DFT results

gas-phase dissociative ionization e⁻ + GaMe(CF3) → GaMe + CF3⁺ + 2 e⁻ by B2GP-PLYP-D3(BJ)//ωB97X-D3(BJ) (remark: not checked against measurements) => reaction threshold energy from thermochemistry at 0 K 10.48 eV
antiparallel-stacked ZrSe2 bilayer in the AbC AcB configuration, in-plane lattice strained +2% along both axes, site letters run upward, cations lowercase and anions uppercase by HSE06 on r²SCAN+rVV10 geometries (remark: not checked against measurements) => valence-band maximum (VBM) at Γ vs. vacuum above the slab -6.318 eV, VBM weight on layer 1 from the bottom 67 %, VBM weight on layer 2 from the bottom 33 %, EC(M) − E_vac,top -4.931 eV, layer-projected weight of the conduction band minimum (CBM) on layer 1 from the bottom 13 %, layer-projected weight of the conduction band minimum (CBM) on layer 2 from the bottom 87 %
low quartz (silica), interstitial oxygen adjacent to tin at the silicon position (O(i)–Sn(Si)), charge +2, spin 1, about C1 symmetry, nucleus: Si with 4 O at 1.56 to 1.92 Å, 2.77 Å from the atom with the most spin by DD-PBE0 on HSE06 geometries (remark: the isotropic part lacks core polarization) => Si-29 contact hyperfine constant -7.53 MHz, ²⁹Si dipolar hyperfine coupling T (A∥ = a_iso + 2T) -2.65 MHz
gaseous TeMe(NCO) by PBE0-D3(BJ) => r(Te-C) between the central atom and the ligand 2.120 Å, r(Te-N) between the central atom and the ligand 2.013 Å, central Te atomic charge from intrinsic atomic orbitals 0.56 e, q_Bader(Te), central atom 0.78 e
an adlayer of Al(CH3) on Ir(211), 1.09 nm² cell by r²SCAN+rVV10//rev-vdW-DF2 (remark: not checked against measurements) => average formation energy per adsorbate at a coverage of 0.9 nm⁻², relative to bulk Al and gas-phase CH4 and H2 -2.53 eV, average formation energy per adsorbate at a coverage of 2.7 nm⁻², relative to bulk Al and gas-phase CH4 and H2 -2.55 eV, average formation energy per adsorbate at a coverage of 3.7 nm⁻², relative to bulk Al and gas-phase CH4 and H2 -2.47 eV, average formation energy per adsorbate at a coverage of 5.5 nm⁻², relative to bulk Al and gas-phase CH4 and H2 -2.17 eV, average formation energy per adsorbate at a coverage of 6.4 nm⁻², relative to bulk Al and gas-phase CH4 and H2 -2.09 eV, average formation energy per adsorbate at a coverage of 8.2 nm⁻², relative to bulk Al and gas-phase CH4 and H2 -1.93 eV
vapor-phase addition reaction between Nb((CH3)3CN)(N(CH3)2)3 and NH3 that yields Nb((CH3)3CNH)(N(CH3)2)3(NH2) by PW6B95-D3(BJ)//ωB97X-D3(BJ) (remark: not checked against measurements) => ΔH‡(298 K) relative to separated reactants on the singlet surface 79.0 kJ/mol
oxygen vacancy (V_O) in amorphous indium gallium oxide with In:Ga = 3:1 by DD-PBE0 + transition-state theory with r²SCAN prefactors (remark: a learned potential made the glass; not checked against measurements) => SD over samples of the activation energy for defect diffusion (charge +2, 100–400 °C) 0.21 eV
ligand-exchange equilibrium [TeO(OH)5]⁻ + C2H4O2 ⇌ [TeO(C2H3O2)(OH)4]⁻ + H2O in water, ligand, in any protonation state: acetate by ωB97M-V/C-PCM//B3LYP-D4 with no outer waters (remark: not checked against measurements, and ωB97M-V/SMD's mean absolute error on binding constants is 8.1 log units) => log K at 25 °C -0.2